First-principles data

Cs2Gd2Bi2S [I4/mmm, tetragonal]
functional: r2SCAN+rVV10
plasma frequency ωp: 1.19 eV
Fermi velocity vF (rms): 2.88 ×10⁵ m/s
λ × ρ0: 114 ×10⁻¹⁶ Ω m²
smallest principal plasma frequency: 0.63 eV
ħω_p (max): 1.39 eV
ρλ along the most favorable axis: 86.5 ×10⁻¹⁶ Ω m²

VGaAl [I4/mmm]
functional: r²SCAN
ε1 at 633 nm: 7.9
imaginary dielectric function ε2(633 nm): 20

YZr2Si2 [P4/mbm, tetragonal]
functional: r²SCAN
per-atom electron population of the occupied Y(4d) states: 2.2
occupied Y 4d band centre relative to EF: -1.62 eV
per-atom electron population of the occupied Zr(4d) states: 3.2
occupied Zr 4d band centre relative to EF: -1.71 eV
per-atom electron population of the occupied Si(3p) states: 3.0
occupied Si 3p band centre relative to EF: -2.78 eV

Ca3Ni4Si2 [C2/m, monoclinic]
functional: r²SCAN
second-order elastic constant C46: 16.9 GPa

Na2CaPuBr8 [P2/m, monoclinic]
functional: r2SCAN+U
average Na Bader charge: 0.88 e
average Ca Bader charge: 1.58 e
average Pu Bader charge: 2.13 e
average Br Bader charge: -0.68 e

Mg2HfZr2 [I4/mmm, tetragonal]
functional: r²SCAN
wavelength at the reflectance minimum: 430 nm
R_min at the reflectivity dip: 56 %

Sr2PdAu4Sn3 [P-4m2, tetragonal]
functional: r²SCAN
PDOS(EF) of strontium 4d orbitals per eV per atom of Sr: 0.37
PDOS(EF) of palladium 4d orbitals per eV per atom of Pd: 0.33
PDOS(EF) of gold 5d orbitals per eV per atom of Au: 0.11
PDOS(EF) of tin 5s orbitals per eV per atom of Sn: 0.051
PDOS(EF) of tin 5p orbitals per eV per atom of Sn: 0.63

PrNd4N5 [I4, tetragonal]
functional: r²SCAN
hole effective mass in the ab plane: 0.59 m_0
hole effective mass along c: 0.46 m_0

KGe3TaO9 [P-6c2]
functional: r²SCAN
rate of change of the band gap with pressure: 56.2 meV/GPa
calculated band gap volume deformation potential: -3.69 eV
calculated derivative of the smallest direct gap with respect to ln V: -4.12 eV
bulk modulus of elasticity: 65.6 GPa

Ru4IrGa5 [P4/mmm, tetragonal]
functional: r²SCAN
nearest-neighbour Ru–Ga distance: 2.57 Å
nearest-neighbour Ir–Ga distance: 2.63 Å

ErCoC [P42/mmc, tetragonal]
functional: r²SCAN
per-atom electron population of the occupied Er(5d) states: 2.1
per-atom electron population of the occupied Co(3d) states: 7.6
occupied Co 3d band centre relative to EF: -2.55 eV
per-atom electron population of the occupied C(2p) states: 3.4
occupied C 2p band centre relative to EF: -3.45 eV

Nb14MoRh [P4/mmm, tetragonal]
functional: r²SCAN
per-atom electron population of the occupied Nb(4d) states: 4.2
occupied Nb 4d band centre relative to EF: -1.76 eV
per-atom electron population of the occupied Mo(4d) states: 5.2
occupied Mo 4d band centre relative to EF: -1.95 eV
per-atom electron population of the occupied Rh(4d) states: 8.1
occupied Rh 4d band centre relative to EF: -3.05 eV

Fr4CdBi2 [R-3m]
functional: r2SCAN+rVV10
calculated band gap Eg: 0.35 eV

La4Ti3O12 [P-1]
functional: r²SCAN
shear elastic modulus: 70.4 GPa
Young's modulus E: 179 GPa
Poisson's coefficient ν: 0.27
crystal density: 5.99 g cm⁻³
bulk modulus of elasticity: 127 GPa
elastic anisotropy index Aᵁ: 0.24

CsRbHgBr4 [P21/m, monoclinic]
functional: HSE06
calculated band gap Eg: 3.39 eV

LiCaI3 [P21/m, monoclinic]
functional: r2SCAN+rVV10
average volume per atom: 37.0 Å³/atom

KEuVSe4 [P21/m], 151Eu Mössbauer spectrum
functional: r2SCAN+rVV10
Eu isomer shift δ (vs. EuF3): -10.3 mm/s
Eu Mössbauer quadrupole coupling constant e²qQ: 9.20 mm/s
Eu-site Vzz: 7.32 ×10²¹ V/m²
electric field gradient asymmetry η at the europium nucleus: 0.70

LaRhBi [P-62m, hexagonal]
functional: r²SCAN
per-atom electron population of the occupied Bi(6s) states: 1.6
occupied Bi 6s band centre relative to EF: -11.46 eV
per-atom electron population of the occupied Bi(6p) states: 3.3
occupied Bi 6p band centre relative to EF: -3.30 eV

RbNaInBr3 [P21/m]
functional: r2SCAN+rVV10
average volume per atom: 37.9 Å³/atom

Pu2Rh3Al [R-3m, rhombohedral]
functional: r²SCAN
average Pu Bader charge: 1.15 e
average Rh Bader charge: -1.35 e
average Al Bader charge: 1.74 e

C2H4N4O [P21/c, monoclinic]
functional: r2SCAN+rVV10
O-site Vzz: -13.2 ×10²¹ V/m²
electric field gradient asymmetry η at the oxygen nucleus: 0.57
magnitude of the O quadrupole coupling constant: 8.16 MHz
highest ν_NQR(O): 2.32 MHz

Sr2Ca7 [P-62m, hexagonal]
functional: r²SCAN
Sr local moment: 0.10 Bohr magnetons

TiCo4Ga [F-43m, cubic]
functional: r²SCAN
free-carrier plasma energy without interband screening: 3.59 eV
lowest volume plasmon energy Ep: 15.77 eV
LSPR quality factor −ε′/ε″ (λ = 633 nm): 0.14
solar absorptance of an opaque sample: 37 %
light transmittance τv of a 10 nm layer: 18 %
mean imaginary part of the interband dielectric function from 800 to 2500 nm: 52

Ca3Pt [Cmcm, orthorhombic]
functional: r2SCAN+rVV10
second-order elastic constant C11: 61.6 GPa
second-order elastic constant C12: 25.0 GPa
second-order elastic constant C13: 25.9 GPa
second-order elastic constant C22: 35.6 GPa
second-order elastic constant C23: 15.5 GPa
second-order elastic constant C33: 58.8 GPa